Computed values

amorphous Ni60Nb40 with one Ni atom replaced by Ir, site average by PBEsol on r2SCAN geometries (remark: the same calculation in r2SCAN missed its lab check; a learned potential made the glass; only 2 sites gave a value; sites were chosen for an easy hop of the host's atom) → activation energy of the vacancy hop relative to Ni's own (barrier difference less binding) -0.02 eV